{"compound": "gaseous RhBr(CO)", "system": "name: bromo(carbonyl)rhodium", "method": "binary-encounter-Bethe (BEB) theory on Hartree-Fock orbitals with an ωB97M-V threshold", "remark": "not checked against measurements", "electron-impact ionisation rate coefficient for Maxwellian electrons at kT = 2 eV [m³/s]": 5.1e-16}
{"compound": "gaseous CF3CF=CH2", "system": "name: 2,3,3,3-tetrafluoropropene", "method": "binary-encounter-Bethe (BEB) theory on G0W0 levels//ωB97X-D3(BJ)", "remark": "not checked against measurements", "electron-impact ionisation rate coefficient for Maxwellian electrons at kT = 2 eV [m³/s]": 5.7e-17, "electron-impact ionisation rate coefficient for Maxwellian electrons at kT = 3 eV [m³/s]": 6.6e-16, "electron-impact ionisation rate coefficient for Maxwellian electrons at kT = 5 eV [m³/s]": 6.1e-15, "electron-impact ionisation rate coefficient for Maxwellian electrons at kT = 10 eV [m³/s]": 4.5e-14}
{"compound": "gaseous VO(OMe)", "system": "name: methoxooxovanadium", "method": "binary-encounter-Bethe (BEB) theory on Hartree-Fock orbitals with an ωB97M-V threshold", "remark": "not checked against measurements; its ionization threshold is unsure", "electron-impact ionisation rate coefficient for Maxwellian electrons at kT = 2 eV [m³/s]": 2.3e-16, "electron-impact ionisation rate coefficient for Maxwellian electrons at kT = 3 eV [m³/s]": 1.8e-15}
{"compound": "gaseous BMe2(NHtBu)", "system": "name: (tert-butylamino)dimethylborane", "method": "binary-encounter-Bethe (BEB) theory on G0W0 levels//ωB97X-D3(BJ)", "remark": "not checked against measurements", "electron-impact ionisation rate coefficient for Maxwellian electrons at kT = 2 eV [m³/s]": 3.9e-16, "electron-impact ionisation rate coefficient for Maxwellian electrons at kT = 3 eV [m³/s]": 3.7e-15, "electron-impact ionisation rate coefficient for Maxwellian electrons at kT = 5 eV [m³/s]": 2.7e-14, "electron-impact ionisation rate coefficient for Maxwellian electrons at kT = 10 eV [m³/s]": 1.5e-13}
{"compound": "gaseous AlHCl2", "system": "name: dichlorohydridoaluminium", "method": "binary-encounter-Bethe (BEB) theory on G0W0 levels//ωB97X-D3(BJ)", "remark": "not checked against measurements", "electron-impact ionisation rate coefficient for Maxwellian electrons at kT = 2 eV [m³/s]": 1.5e-16, "electron-impact ionisation rate coefficient for Maxwellian electrons at kT = 3 eV [m³/s]": 1.6e-15, "electron-impact ionisation rate coefficient for Maxwellian electrons at kT = 5 eV [m³/s]": 1.3e-14, "electron-impact ionisation rate coefficient for Maxwellian electrons at kT = 10 eV [m³/s]": 7e-14}
{"compound": "gaseous C6H5F", "system": "name: fluorobenzene", "method": "binary-encounter-Bethe (BEB) theory on G0W0 levels//ωB97X-D3(BJ)", "remark": "not checked against measurements", "electron-impact ionisation rate coefficient for Maxwellian electrons at kT = 2 eV [m³/s]": 3.7e-16, "electron-impact ionisation rate coefficient for Maxwellian electrons at kT = 3 eV [m³/s]": 2.8e-15, "electron-impact ionisation rate coefficient for Maxwellian electrons at kT = 5 eV [m³/s]": 1.8e-14, "electron-impact ionisation rate coefficient for Maxwellian electrons at kT = 10 eV [m³/s]": 9.3e-14}
{"compound": "gaseous Co(PF3)3", "system": "name: tris(trifluorophosphine)cobalt", "method": "binary-encounter-Bethe (BEB) theory on G0W0 levels//ωB97X-D3(BJ)", "remark": "not checked against measurements", "electron-impact ionisation rate coefficient for Maxwellian electrons at kT = 2 eV [m³/s]": 3.8e-16, "electron-impact ionisation rate coefficient for Maxwellian electrons at kT = 3 eV [m³/s]": 2.7e-15, "electron-impact ionisation rate coefficient for Maxwellian electrons at kT = 5 eV [m³/s]": 1.7e-14, "electron-impact ionisation rate coefficient for Maxwellian electrons at kT = 10 eV [m³/s]": 1.1e-13}
{"compound": "gaseous SbMe2Ph", "system": "name: dimethyl(phenyl)antimony", "method": "binary-encounter-Bethe (BEB) theory on G0W0 levels//ωB97X-D3(BJ)", "remark": "not checked against measurements", "electron-impact ionisation rate coefficient for Maxwellian electrons at kT = 2 eV [m³/s]": 1.1e-15, "electron-impact ionisation rate coefficient for Maxwellian electrons at kT = 3 eV [m³/s]": 7.6e-15, "electron-impact ionisation rate coefficient for Maxwellian electrons at kT = 5 eV [m³/s]": 4.3e-14, "electron-impact ionisation rate coefficient for Maxwellian electrons at kT = 10 eV [m³/s]": 2e-13}
{"compound": "gaseous GaMeI2", "system": "name: diiodo(methyl)gallium", "method": "binary-encounter-Bethe (BEB) theory on G0W0 levels//ωB97X-D3(BJ)", "remark": "not checked against measurements", "electron-impact ionisation rate coefficient for Maxwellian electrons at kT = 2 eV [m³/s]": 8.4e-16, "electron-impact ionisation rate coefficient for Maxwellian electrons at kT = 3 eV [m³/s]": 6.1e-15, "electron-impact ionisation rate coefficient for Maxwellian electrons at kT = 5 eV [m³/s]": 3.4e-14, "electron-impact ionisation rate coefficient for Maxwellian electrons at kT = 10 eV [m³/s]": 1.5e-13}
{"compound": "gaseous Co(tmeda)", "system": "name: (tetramethylethylenediamine)cobalt", "method": "binary-encounter-Bethe (BEB) theory on G0W0 levels//ωB97X-D3(BJ)", "remark": "not checked against measurements; a ground state's spin is unsure", "electron-impact ionisation rate coefficient for Maxwellian electrons at kT = 2 eV [m³/s]": 6.7e-15, "electron-impact ionisation rate coefficient for Maxwellian electrons at kT = 3 eV [m³/s]": 2.2e-14, "electron-impact ionisation rate coefficient for Maxwellian electrons at kT = 5 eV [m³/s]": 7.3e-14, "electron-impact ionisation rate coefficient for Maxwellian electrons at kT = 10 eV [m³/s]": 2.6e-13}
{"compound": "gaseous GeClI3", "system": "name: chlorotriiodogermane", "method": "binary-encounter-Bethe (BEB) theory on G0W0 levels//ωB97X-D3(BJ)", "remark": "not checked against measurements", "electron-impact ionisation rate coefficient for Maxwellian electrons at kT = 2 eV [m³/s]": 9.9e-16, "electron-impact ionisation rate coefficient for Maxwellian electrons at kT = 3 eV [m³/s]": 7.6e-15, "electron-impact ionisation rate coefficient for Maxwellian electrons at kT = 5 eV [m³/s]": 4.4e-14, "electron-impact ionisation rate coefficient for Maxwellian electrons at kT = 10 eV [m³/s]": 2e-13}
{"compound": "gaseous RuCl2(CO)4", "system": "name: tetracarbonyldichlororuthenium", "method": "binary-encounter-Bethe (BEB) theory on G0W0 levels//ωB97X-D3(BJ)", "remark": "not checked against measurements", "electron-impact ionisation rate coefficient for Maxwellian electrons at kT = 2 eV [m³/s]": 6.3e-16, "electron-impact ionisation rate coefficient for Maxwellian electrons at kT = 3 eV [m³/s]": 4.9e-15, "electron-impact ionisation rate coefficient for Maxwellian electrons at kT = 5 eV [m³/s]": 3.1e-14, "electron-impact ionisation rate coefficient for Maxwellian electrons at kT = 10 eV [m³/s]": 1.6e-13}
{"compound": "gaseous Si(iBu)Cl3", "system": "name: trichloro(isobutyl)silane", "method": "binary-encounter-Bethe (BEB) theory on G0W0 levels//ωB97X-D3(BJ)", "remark": "not checked against measurements", "electron-impact ionisation rate coefficient for Maxwellian electrons at kT = 2 eV [m³/s]": 3.5e-16, "electron-impact ionisation rate coefficient for Maxwellian electrons at kT = 3 eV [m³/s]": 3.7e-15, "electron-impact ionisation rate coefficient for Maxwellian electrons at kT = 5 eV [m³/s]": 2.8e-14, "electron-impact ionisation rate coefficient for Maxwellian electrons at kT = 10 eV [m³/s]": 1.6e-13}
{"compound": "gaseous MoSF4", "system": "name: tetrafluorosulfidomolybdenum", "method": "binary-encounter-Bethe (BEB) theory on G0W0 levels//ωB97X-D3(BJ)", "remark": "not checked against measurements", "electron-impact ionisation rate coefficient for Maxwellian electrons at kT = 2 eV [m³/s]": 8.4e-17, "electron-impact ionisation rate coefficient for Maxwellian electrons at kT = 3 eV [m³/s]": 1e-15, "electron-impact ionisation rate coefficient for Maxwellian electrons at kT = 5 eV [m³/s]": 9.2e-15, "electron-impact ionisation rate coefficient for Maxwellian electrons at kT = 10 eV [m³/s]": 6.1e-14}
{"compound": "gaseous LaCl2(NiPr2)", "system": "name: dichloro(diisopropylamido)lanthanum", "method": "binary-encounter-Bethe (BEB) theory on G0W0 levels//ωB97X-D3(BJ)", "remark": "not checked against measurements", "electron-impact ionisation rate coefficient for Maxwellian electrons at kT = 2 eV [m³/s]": 1e-15, "electron-impact ionisation rate coefficient for Maxwellian electrons at kT = 3 eV [m³/s]": 7.7e-15, "electron-impact ionisation rate coefficient for Maxwellian electrons at kT = 5 eV [m³/s]": 4.8e-14, "electron-impact ionisation rate coefficient for Maxwellian electrons at kT = 10 eV [m³/s]": 2.4e-13}
{"compound": "gaseous GeHCl", "system": "name: chlorogermylene", "method": "binary-encounter-Bethe (BEB) theory on G0W0 levels//ωB97X-D3(BJ)", "remark": "not checked against measurements", "electron-impact ionisation rate coefficient for Maxwellian electrons at kT = 2 eV [m³/s]": 2.9e-16, "electron-impact ionisation rate coefficient for Maxwellian electrons at kT = 3 eV [m³/s]": 2.3e-15, "electron-impact ionisation rate coefficient for Maxwellian electrons at kT = 5 eV [m³/s]": 1.4e-14, "electron-impact ionisation rate coefficient for Maxwellian electrons at kT = 10 eV [m³/s]": 6.5e-14}
{"compound": "gaseous Zr(iPr)Cl3", "system": "name: trichloro(isopropyl)zirconium", "method": "binary-encounter-Bethe (BEB) theory on G0W0 levels//ωB97X-D3(BJ)", "remark": "not checked against measurements", "electron-impact ionisation rate coefficient for Maxwellian electrons at kT = 2 eV [m³/s]": 4.6e-16, "electron-impact ionisation rate coefficient for Maxwellian electrons at kT = 3 eV [m³/s]": 4.3e-15, "electron-impact ionisation rate coefficient for Maxwellian electrons at kT = 5 eV [m³/s]": 3.1e-14, "electron-impact ionisation rate coefficient for Maxwellian electrons at kT = 10 eV [m³/s]": 1.6e-13}
{"compound": "gaseous SiH3SiH", "system": "name: silylsilylene", "method": "binary-encounter-Bethe (BEB) theory on G0W0 levels//ωB97X-D3(BJ)", "remark": "not checked against measurements", "electron-impact ionisation rate coefficient for Maxwellian electrons at kT = 2 eV [m³/s]": 5.2e-16, "electron-impact ionisation rate coefficient for Maxwellian electrons at kT = 3 eV [m³/s]": 3.6e-15, "electron-impact ionisation rate coefficient for Maxwellian electrons at kT = 5 eV [m³/s]": 2e-14, "electron-impact ionisation rate coefficient for Maxwellian electrons at kT = 10 eV [m³/s]": 8.5e-14}
{"compound": "gaseous WO2(OH)(OtBu)", "system": "name: (tert-butoxo)(hydroxo)dioxotungsten", "method": "binary-encounter-Bethe (BEB) theory on G0W0 levels//ωB97X-D3(BJ)", "remark": "not checked against measurements", "electron-impact ionisation rate coefficient for Maxwellian electrons at kT = 2 eV [m³/s]": 2.6e-16, "electron-impact ionisation rate coefficient for Maxwellian electrons at kT = 3 eV [m³/s]": 2.8e-15, "electron-impact ionisation rate coefficient for Maxwellian electrons at kT = 5 eV [m³/s]": 2.2e-14, "electron-impact ionisation rate coefficient for Maxwellian electrons at kT = 10 eV [m³/s]": 1.3e-13}
{"compound": "gaseous Te(tBu)", "system": "name: (tert-butyl)tellurium", "method": "binary-encounter-Bethe (BEB) theory on G0W0 levels//ωB97X-D3(BJ)", "remark": "not checked against measurements", "electron-impact ionisation rate coefficient for Maxwellian electrons at kT = 2 eV [m³/s]": 1.1e-15, "electron-impact ionisation rate coefficient for Maxwellian electrons at kT = 3 eV [m³/s]": 6.6e-15, "electron-impact ionisation rate coefficient for Maxwellian electrons at kT = 5 eV [m³/s]": 3.4e-14, "electron-impact ionisation rate coefficient for Maxwellian electrons at kT = 10 eV [m³/s]": 1.5e-13}
{"compound": "gaseous Cu(nacnac)(SMe2)", "system": "name: (dimethyl sulfide)(N,N'-dimethyl-2,4-pentanediiminato)copper", "method": "binary-encounter-Bethe (BEB) theory on Hartree-Fock orbitals with an ωB97M-V threshold", "remark": "not checked against measurements", "electron-impact ionisation rate coefficient for Maxwellian electrons at kT = 2 eV [m³/s]": 1.8e-15, "electron-impact ionisation rate coefficient for Maxwellian electrons at kT = 3 eV [m³/s]": 9.1e-15, "electron-impact ionisation rate coefficient for Maxwellian electrons at kT = 5 eV [m³/s]": 4.5e-14, "electron-impact ionisation rate coefficient for Maxwellian electrons at kT = 10 eV [m³/s]": 2.2e-13}
{"compound": "gaseous SnCl3(NH2)", "system": "name: amidotrichlorotin", "method": "binary-encounter-Bethe (BEB) theory on G0W0 levels//ωB97X-D3(BJ)", "remark": "not checked against measurements", "electron-impact ionisation rate coefficient for Maxwellian electrons at kT = 2 eV [m³/s]": 2.6e-16, "electron-impact ionisation rate coefficient for Maxwellian electrons at kT = 3 eV [m³/s]": 2.7e-15, "electron-impact ionisation rate coefficient for Maxwellian electrons at kT = 5 eV [m³/s]": 2e-14, "electron-impact ionisation rate coefficient for Maxwellian electrons at kT = 10 eV [m³/s]": 1.1e-13}
{"compound": "gaseous AlCl3(AsH3)", "system": "name: (arsine)trichloroaluminium", "method": "binary-encounter-Bethe (BEB) theory on G0W0 levels//ωB97X-D3(BJ)", "remark": "not checked against measurements", "electron-impact ionisation rate coefficient for Maxwellian electrons at kT = 2 eV [m³/s]": 3.5e-16, "electron-impact ionisation rate coefficient for Maxwellian electrons at kT = 3 eV [m³/s]": 3.4e-15, "electron-impact ionisation rate coefficient for Maxwellian electrons at kT = 5 eV [m³/s]": 2.5e-14, "electron-impact ionisation rate coefficient for Maxwellian electrons at kT = 10 eV [m³/s]": 1.3e-13}
{"compound": "gaseous GeMe3(SMe)", "system": "name: (methanethiolato)trimethylgermane", "method": "binary-encounter-Bethe (BEB) theory on G0W0 levels//ωB97X-D3(BJ)", "remark": "not checked against measurements", "electron-impact ionisation rate coefficient for Maxwellian electrons at kT = 2 eV [m³/s]": 7.2e-16, "electron-impact ionisation rate coefficient for Maxwellian electrons at kT = 3 eV [m³/s]": 5.3e-15, "electron-impact ionisation rate coefficient for Maxwellian electrons at kT = 5 eV [m³/s]": 3.2e-14, "electron-impact ionisation rate coefficient for Maxwellian electrons at kT = 10 eV [m³/s]": 1.6e-13}
{"compound": "gaseous Si(OH)(OtBu)2", "system": "name: bis(tert-butoxo)(hydroxo)silicon", "method": "binary-encounter-Bethe (BEB) theory on G0W0 levels//ωB97X-D3(BJ)", "remark": "not checked against measurements", "electron-impact ionisation rate coefficient for Maxwellian electrons at kT = 2 eV [m³/s]": 6.7e-16, "electron-impact ionisation rate coefficient for Maxwellian electrons at kT = 3 eV [m³/s]": 5.4e-15, "electron-impact ionisation rate coefficient for Maxwellian electrons at kT = 5 eV [m³/s]": 3.7e-14, "electron-impact ionisation rate coefficient for Maxwellian electrons at kT = 10 eV [m³/s]": 2.1e-13}
{"compound": "gaseous SnF2(OH)2", "system": "name: difluorodihydroxotin", "method": "binary-encounter-Bethe (BEB) theory on G0W0 levels//ωB97X-D3(BJ)", "remark": "not checked against measurements", "electron-impact ionisation rate coefficient for Maxwellian electrons at kT = 2 eV [m³/s]": 4.8e-17, "electron-impact ionisation rate coefficient for Maxwellian electrons at kT = 3 eV [m³/s]": 6.7e-16, "electron-impact ionisation rate coefficient for Maxwellian electrons at kT = 5 eV [m³/s]": 6.5e-15, "electron-impact ionisation rate coefficient for Maxwellian electrons at kT = 10 eV [m³/s]": 4.6e-14}
{"compound": "gaseous VCl3(OtBu)", "system": "name: (tert-butoxo)trichlorovanadium", "method": "binary-encounter-Bethe (BEB) theory on G0W0 levels//ωB97X-D3(BJ)", "remark": "not checked against measurements", "electron-impact ionisation rate coefficient for Maxwellian electrons at kT = 2 eV [m³/s]": 4.3e-16, "electron-impact ionisation rate coefficient for Maxwellian electrons at kT = 3 eV [m³/s]": 4.2e-15, "electron-impact ionisation rate coefficient for Maxwellian electrons at kT = 5 eV [m³/s]": 3.1e-14, "electron-impact ionisation rate coefficient for Maxwellian electrons at kT = 10 eV [m³/s]": 1.7e-13}
{"compound": "gaseous GeMe(vinyl)", "system": "name: methyl(vinyl)germanium", "method": "binary-encounter-Bethe (BEB) theory on G0W0 levels//ωB97X-D3(BJ)", "remark": "not checked against measurements", "electron-impact ionisation rate coefficient for Maxwellian electrons at kT = 2 eV [m³/s]": 6.5e-16, "electron-impact ionisation rate coefficient for Maxwellian electrons at kT = 3 eV [m³/s]": 4.2e-15, "electron-impact ionisation rate coefficient for Maxwellian electrons at kT = 5 eV [m³/s]": 2.3e-14, "electron-impact ionisation rate coefficient for Maxwellian electrons at kT = 10 eV [m³/s]": 1e-13}
{"compound": "gaseous Ta(GeH3)Cl4", "system": "name: tetrachloro(germyl)tantalum", "method": "binary-encounter-Bethe (BEB) theory on G0W0 levels//ωB97X-D3(BJ)", "remark": "not checked against measurements", "electron-impact ionisation rate coefficient for Maxwellian electrons at kT = 2 eV [m³/s]": 5.1e-16, "electron-impact ionisation rate coefficient for Maxwellian electrons at kT = 3 eV [m³/s]": 4.7e-15, "electron-impact ionisation rate coefficient for Maxwellian electrons at kT = 5 eV [m³/s]": 3.2e-14, "electron-impact ionisation rate coefficient for Maxwellian electrons at kT = 10 eV [m³/s]": 1.7e-13}
{"compound": "gaseous Ti(tBu)(OMe)3", "system": "name: (tert-butyl)trimethoxotitanium", "method": "binary-encounter-Bethe (BEB) theory on Hartree-Fock orbitals with an ωB97M-V threshold", "remark": "not checked against measurements", "electron-impact ionisation rate coefficient for Maxwellian electrons at kT = 2 eV [m³/s]": 6e-16, "electron-impact ionisation rate coefficient for Maxwellian electrons at kT = 3 eV [m³/s]": 4.5e-15, "electron-impact ionisation rate coefficient for Maxwellian electrons at kT = 5 eV [m³/s]": 3e-14, "electron-impact ionisation rate coefficient for Maxwellian electrons at kT = 10 eV [m³/s]": 1.7e-13}
{"compound": "gaseous AsMe", "system": "name: methylarsenic", "method": "binary-encounter-Bethe (BEB) theory on G0W0 levels//ωB97X-D3(BJ)", "remark": "not checked against measurements", "electron-impact ionisation rate coefficient for Maxwellian electrons at kT = 2 eV [m³/s]": 4.6e-16, "electron-impact ionisation rate coefficient for Maxwellian electrons at kT = 3 eV [m³/s]": 2.9e-15, "electron-impact ionisation rate coefficient for Maxwellian electrons at kT = 5 eV [m³/s]": 1.5e-14, "electron-impact ionisation rate coefficient for Maxwellian electrons at kT = 10 eV [m³/s]": 6.6e-14}
{"compound": "gaseous As2", "system": "name: diarsenic", "method": "binary-encounter-Bethe (BEB) theory on G0W0 levels//ωB97X-D3(BJ)", "remark": "not checked against measurements", "electron-impact ionisation rate coefficient for Maxwellian electrons at kT = 2 eV [m³/s]": 6.2e-16, "electron-impact ionisation rate coefficient for Maxwellian electrons at kT = 3 eV [m³/s]": 4.1e-15, "electron-impact ionisation rate coefficient for Maxwellian electrons at kT = 5 eV [m³/s]": 2.1e-14, "electron-impact ionisation rate coefficient for Maxwellian electrons at kT = 10 eV [m³/s]": 8.6e-14}